Computed values

With PBE+D3, we obtain for LaBiAl2O6 in P4/nbm, tetragonal (remark: doubtful: it includes the strain energy of another functional's geometry) an energy relative to the ordered I-42m structure of 3.355 meV/atom.
With r²SCAN, we obtain for CdIn2Se4 in C2, monoclinic (remark: doubtful: it includes the strain energy of another functional's geometry) an energy relative to the ordered I-42m structure of -2.842 meV/atom.
Calculations on ordered Hf0.75Zr0.25O2 in Amm2, orthorhombic with MACE-MPA-0 (machine-learned potential) yield an energy relative to the ordered I-42m structure of -0.082 meV/atom.
With MACE-MPA-0 (machine-learned potential), we obtain for ordered AlP0.25As0.75 in Amm2, orthorhombic an energy relative to the ordered I-42m structure of 6.661 meV/atom.
Calculations on ordered InAs0.75Sb0.25 in Amm2, orthorhombic with GGA-PBEsol yield an energy relative to the ordered I-42m structure of 7.373 meV/atom.
Calculations on Li2PbGeS4 in P-421m with r2SCAN+rVV10 (remark: doubtful: it includes the strain energy of another functional's geometry) yield an energy relative to the ordered I-42m structure of 302.3 meV/atom.
Calculations on SrPbTi2O6 in P4/mmm, tetragonal (ordered, space group P4/mmm, 33% unlike pairs) with WC (remark: doubtful: it includes the strain energy of another functional's geometry) yield an energy relative to the ordered I-42m structure of -0.417 meV/atom.
Calculations on Na2SrSiS4 in I-4, tetragonal with GGA-PBEsol yield an energy relative to the ordered I-42m structure of 80.98 meV/atom.
Calculations on NaAg2PS4 in P-42_1m, tetragonal with r²SCAN (remark: doubtful: it includes the strain energy of another functional's geometry) yield an energy relative to the ordered I-42m structure of 46.38 meV/atom.
With r²SCAN, we obtain for Cu2ZnSnSe4 in Pmm2, orthorhombic an energy relative to the ordered I-42m structure of 28.57 meV/atom.